DFT results

1. NbP [#109], suspended 0.49 nm diameter [100]-oriented nanowire, wire stoichiometry Nb₂P₂, 4 atoms in the 1D unit cell, temperature 300 K, axial current flow: PBEsol + non-self-consistent spin-orbit coupling on rescaled r2SCAN geometries (remark: not checked against measurements; gapped, so only thermal carriers conduct and the value is very unsure) conductance in the ballistic limit 0.271 G₀, ballistic conductance per unit cross-sectional area 0.111 ×10¹⁵ S/m², ballistic conductance per unit area relative to bulk 1.91, electrical conductivity normalized to the bulk value for the same constant relaxation time 0.575
2. peroxide defect formed by hole self-trapping (charge state +2) in amorphous In-Ga-Zn-O (In:Ga:Zn = 10:1:1), on atoms within a few Å of an O site at the top of the valence band, originally bonded to Ga at 1.90 Å, Zn at 2.07 Å, In at 2.20 Å, In at 2.27 Å: DD-PBE0 (remark: a learned potential made the glass; not checked against measurements, and a related check on crystals missed; a single hole may be bound too weakly; one site in one model) effective Hubbard correlation energy U of the defect -1.00 eV
3. layered hexagonal (held flat) AlN with Ca on 4.17% of the cation sites and Ti on 4.17% of the cation sites, stress-free, one quasi-random Al44Ca2Ti2N48 cell: r2SCAN+rVV10 cell volume normalized per cation site 20.01 Å^3, lattice constant ratio (c/a) 1.256
4. diamond-cubic Ge [Fd-3m], S on Ge's site next to interstitial O, at the measured lattice, charge +2, atom: S with 4 Ge at 2.40 to 2.57 Å and 1 O at 2.81 Å, part of the defect: DFT (r2SCAN) ground-state partial charge on sulfur from Bader analysis -0.75 e
5. gaseous MoO(OH)⁻, triplet, anion of: hydroxooxomolybdenum: PBE0-D3(BJ)//ωB97X-D3(BJ) electronic energy of the S = 2 state relative to the S = 1 state 0.21 eV
6. a-Ta₂O₅ (4.7 OH/nm²), reaction Ru(EtCp)(dmpd) → Ru(EtCp)* + dmpd* (Ru(EtCp)(dmpd) = (2,4-dimethylpentadienyl)(ethylcyclopentadienyl)ruthenium), slab cell with a surface area of 1.27 nm²: HSE06-D3(BJ)//r2SCAN+rVV10 (remark: r2SCAN+rVV10 missed its lab check on barriers; a lower path may exist; one patch of a glass that a learned potential made; the slab has a lower form) E_TS − E_IS, with the adsorbed state as initial state (IS) 2.93 eV, E_TS − E(separated reactants) 1.25 eV
7. gaseous IrF3Cl⁺, cation of: chlorotrifluoroiridium: ωB97M-V//ωB97X-D3(BJ) (remark: a ground state's spin is unsure) multiplicity of the electronic ground state 1
8. CHCCHC/Cu(111): rev-vdW-DF2 shortest adsorbate-to-substrate C–Cu bond distance 1.92 Å, length of the longest C-C bond within the adsorbed species 1.42 Å, C-H bond length of the adsorbed species 1.10 Å
9. NiAl [#221], [001] step on the (110) surface, single-height step on vicinal (210) with 6.1 Å wide terraces, no reconstruction, PBEsol lowest-energy edge at midpoint chemical potentials, minimum coordination number 8 at Al, 0.5 extra Al atoms per repeat unit with respect to the bulk and terraces: DFT-PBEsol drop in ledge energy per repeat length on geometry optimization 28 meV, excess broken bonds over the flat terrace per repeat unit of the step edge (bond length ≤ 2.98 Å) 2, periodicity L along the step direction 2.86 Å, height difference between adjacent terraces 2.02 Å
10. 3C-SiC, rhodium-on-carbon substitution: DFT (r2SCAN) QTAIM charge of the Rh atom with the defect in the +1 charge state -1.94 e
11. AlN, vacancy–oxygen complex (V(Al)–O(N)), charge -1, spin 1/2, about C1 symmetry, nucleus: Al with 4 N at 1.87 to 1.90 Å, 1.87 Å from the atom with the most spin: hybrid DFT (HSE06) ²⁷Al nuclear quadrupole coupling constant (NQCC) 3.72 MHz, η_Q 0.74, net unpaired spin inside the atomic Voronoi polyhedron 0.000 electrons, local s-channel spin population (PAW-sphere projection) -0.003 electrons, local p-channel spin population (PAW-sphere projection) -0.005 electrons, integrated d spin density inside the atomic PAW sphere 0.004 electrons
12. bare (110) face of tungsten, reaction MoCp2H2 → MoH(C5H5)2* + H* (MoCp2H2 = bis(cyclopentadienyl)dihydridomolybdenum) at a full inhibitor layer of aniline (bound by aniline → C6H6N* + ½ H2; 2.0 per nm²), less one molecule per cell,, slab cell with a surface area of 1.48 nm²: rev-vdW-DF2//r2SCAN+rVV10 (remark: not checked against measurements) E(adsorbed products) − E(separated reactants) -4.19 eV